Calculations on the reaction [C6H17N2Si]* + RuCpEt(CO)2 → [C6H17N2Si]Ru(C5H5)Et(CO)* + CO (RuCpEt(CO)2 = dicarbonyl(cyclopentadienyl)(ethyl)ruthenium) at a full inhibitor layer of bis(dimethylamino)dimethylsilane (bound by SiMe2(NMe2)2 → SiC6H17N2* + ½ H2; 1.9 per nm²) on bare ruthenium(0001) (1.57 nm² cell) with r²SCAN+rVV10 (remark: not checked against measurements) yield a final-state energy with products adsorbed, relative to reactants at infinite separation of 1.33 eV and a reaction energy to the fully separated products, referenced to the separated reactants of 1.37 eV. Calculations on the reaction Si-C + H2 → Si-H + H-C of one molecule with one Si-C bond in H-free a-SiO_xC_y with 9 at.% C (cell composition Si42C10O64) (at one 1.98 Å bond picked for a low transition state and for a low product, with the attacked Si bonded to 3 O and 1 C, and the leaving C to 4 Si at angles of 108°, 108° and 120° to the bond) with r²SCAN on r²SCAN+rVV10 geometries (remark: the same calculation in r2SCAN+rVV10 missed its lab check on reaction energies; the glass is a bond-switching model) yield an energy change on reaction, starting from the free gas and the gas-free glass (negative when favoured) of -1.23 eV. Calculations on the reaction Ti(CH3CH(CH3)O)3(NH3)* → Ti(CH3CH(CH3)O)3(NH2)* + H* on N/Ti-terminated TiN(100) with optB88-vdW//rev-vdW-DF2 (remark: this method puts whole depositions too far uphill) yield a ΔE of reaction with adsorbates at infinite separation of -0.83 eV. Calculations on Al(CH3)BrCl* → Al(CH3)Cl* + Br* on Al/Sc-terminated Al3Sc(111) with r²SCAN+rVV10//rev-vdW-DF2 (remark: this method puts whole depositions too far uphill) yield a ΔE of reaction with adsorbates at infinite separation of -0.22 eV. With r²SCAN+rVV10//rev-vdW-DF2, we obtain for CH3C* → CH2C* + H* on Al/Rh-terminated RhAl(110) (remark: not checked against measurements) a ΔE of reaction with adsorbates at infinite separation of -0.06 eV. With RPBE//rev-vdW-DF2, we obtain for the elementary step CH2CHCCH2* + * → CH2CCHCH* + H* on Ir(111) (remark: not checked against measurements) a ΔE of reaction with adsorbates at infinite separation of 0.13 eV. Calculations on OH* → H* + O* on Ru/Si-terminated CsCl-type RuSi(110) with optB88-vdW//rev-vdW-DF2 (remark: not checked against measurements) yield a ΔE of reaction with adsorbates at infinite separation of 0.07 eV. With rev-vdW-DF2, we obtain for loss of the cyclo-CCHCHCHCH ligand from Rh(cyclo-CCHCHCHCH)(C2H4)2* to the Rh(111) surface, leaving Rh(C2H4)2* (remark: this method puts whole depositions too far uphill) a ΔE of reaction with adsorbates at infinite separation of 0.53 eV.